First-principles data

## orthorhombic Ni3PtLa4 (Pmm2)
HISS results
remark: doubtful: it relaxed to a cell whose proportions differ from the given one's by over 8%
calculated band gap Eg: 0.00 eV

## TlYGeBr6, thin (11-20)-oriented layer, approximately 14 Å thick, indexed in the unit cell of the ordered structure
HISS results
calculated band gap Eg: 4.37 eV

## tetragonal Al3IrLa (I4mm), (100)-oriented surface, 4.3 Å thick film
r2SCAN meta-GGA results
calculated band gap Eg: 0.00 eV

## scheelite VEuO4, (001)-oriented surface, 11.3 Å thick film
HSE06 hybrid DFT results
calculated band gap Eg: 2.80 eV

## monoclinic Al2Cu3Au2 (C2/m), (001)-oriented surface, 18.9 Å thick film
HSE06 hybrid DFT results
calculated band gap Eg: 0.00 eV

## orthorhombic AgLi2I3 (Cmc21)
r2SCAN meta-GGA results
calculated band gap Eg: 3.63 eV

## tetragonal Co2Rh (P4/nmm)
GGA-PBEsol results
calculated band gap Eg: 0.00 eV

## monoclinic Cu3NiPt2 (C2/m), (100)-oriented surface, 11.7 Å thick film
GAM results
calculated band gap Eg: 0.00 eV

## orthorhombic Zn2MgS2Se (Imm2), (100)-oriented surface, 11.7 Å thick film
r2SCAN meta-GGA results
calculated band gap Eg: 2.88 eV

## tetragonal Pd4RhCa5 (P4/mmm), (101)-oriented surface, 10.3 Å thick film
rev-vdW-DF2 results
calculated band gap Eg: 0.00 eV

## W4Te7S (Pm)
rVV10 results
calculated band gap Eg: 0.00 eV

## hexagonal SnAgSc (P-6m2), (11-20)-oriented surface, 7.0 Å thick film
vdW-DF results
calculated band gap Eg: 0.00 eV